DFT results

CuPd2CaSrGe3 [P1, #1]
functional: vdW-DF2
density of states within about 0.4 eV of the Fermi level: 0.549 states/eV per atom

MnZr6S2 [P31m, #157], neutral antisite Mn on the S sublattice (MnS), 27-atom supercell
functional: PBEsol
density of states within about 0.4 eV of the Fermi level: 0.945 states/eV per atom
spin polarisation near the Fermi level: -1.92 %
largest spin moment on one atom: 2.611 μB

NiAs-type CuSn [P63/mmc, #194], In-on-Sn substitution (InSn), dopant: In, 6.25%
functional: LDA
density of states within about 0.4 eV of the Fermi level: 0.299 states/eV per atom

La3Cu2Al3 [P21/m], Ni substituting for Cu, 1 in 8
functional: PBEsol
density of states within about 0.4 eV of the Fermi level: 0.775 states/eV per atom

AlV3 [P4/mmm, #123], Ta-on-vanadium substitution (Ta_V) (9-fold site), dopant: Ta, 16.7%
functional: N12-SX
density of states within about 0.4 eV of the Fermi level: 0.516 states/eV per atom

Au4MgCa2Sr [R-3m, #166], Ag-on-Mg substitution (AgMg), 1/4 substitution
functional: PBEsol
density of states within about 0.4 eV of the Fermi level: 0.507 states/eV per atom

AgRuY2C [P4/mmm, #123], N-on-C substitution (NC), 1/6 substitution
functional: SOGGA11
density of states within about 0.4 eV of the Fermi level: 0.429 states/eV per atom

InNiRh2B [P2/m, #10]
functional: HSEsol
density of states within about 0.4 eV of the Fermi level: 0.158 states/eV per atom

GaHf2C [R-3m, #166], neutral Ga vacancy (VGa), 28-atom supercell
functional: r²SCAN+SOC
density of states within about 0.4 eV of the Fermi level: 0.337 states/eV per atom

A15 RhCr3, Ni-on-Cr substitution (NiCr), 1/24 substitution
functional: vdW-DF-cx
density of states within about 0.4 eV of the Fermi level: 1.321 states/eV per atom

Li8AuCu [I41/a, #88]
functional: r2SCAN
density of states within about 0.4 eV of the Fermi level: 0.342 states/eV per atom
energy of mixing from AuLi4 and CuLi4 in the I4/m structure: 0.616 meV/atom

Ba2Ag4InSn3 [P-4m2], neutral In-on-Ba antisite, 30-atom cell
functional: HSEsol
density of states within about 0.4 eV of the Fermi level: 0.428 states/eV per atom

Al4GaRhSc [P4/mmm, #123], In-on-Al substitution (InAl), 1/16 substitution
functional: rev-vdW-DF2
density of states within about 0.4 eV of the Fermi level: 0.296 states/eV per atom

Ni3Mg [P-4m2, #115], Pd-on-Ni substitution (PdNi) (12-fold site), dopant: Pd, 11.1%
functional: SCAN+rVV10
density of states within about 0.4 eV of the Fermi level: 1.053 states/eV per atom

In6Zr [Fm-3m, #225], neutral antisite In on the Zr sublattice (InZr), 28-atom supercell
functional: TASK
density of states within about 0.4 eV of the Fermi level: 0.446 states/eV per atom

Ca2Pd2Cu4P5 [I4/mmm], neutral Pd vacancy, 26-atom cell
functional: rev-vdW-DF2
density of states within about 0.4 eV of the Fermi level: 0.294 states/eV per atom

Mg9Si5 [P63/m]
functional: rVV10
density of states within about 0.4 eV of the Fermi level: 0.119 states/eV per atom

ordered W0.5Mo0.5Al5 [P312, #149], Cd-on-Al substitution (CdAl) (site 1 of 5), 1/30 substitution
functional: PBEsol
density of states within about 0.4 eV of the Fermi level: 0.226 states/eV per atom

NbSe2 [P63/mmc], Y substituting for Nb (site 2 of 2), 1 in 12
functional: r²SCAN+D3(BJ)
density of states within about 0.4 eV of the Fermi level: 0.572 states/eV per atom

Al2Pt3La [Cmcm, #63]
functional: PBEsol
density of states within about 0.4 eV of the Fermi level: 0.454 states/eV per atom

AlAg [C2/m, #12], neutral O in an interstitial position (O_i), 24-atom supercell
functional: r2SCAN
density of states within about 0.4 eV of the Fermi level: 0.244 states/eV per atom

Ni5Ti5Ge6 [Pm, #6], neutral antisite Ti on the Ni sublattice (TiNi) (site 4 of 4), 32-atom supercell
functional: r²SCAN+rVV10
density of states within about 0.4 eV of the Fermi level: 0.685 states/eV per atom

Sn2Au3Sr [C2/m, #12]
functional: PBEsol
density of states within about 0.4 eV of the Fermi level: 0.334 states/eV per atom
shear modulus (Hill average): 18.80 GPa
Young's modulus (Hill average): 52.03 GPa
Poisson's ratio (Hill average): 0.384
longitudinal speed of sound in a polycrystal: 2.978 km/s
transverse speed of sound in a polycrystal: 1.292 km/s

A15 SnV3, Ti-on-Sn substitution (Ti_Sn), dopant: Ti, 12.5%
functional: HISS
density of states within about 0.4 eV of the Fermi level: 0.723 states/eV per atom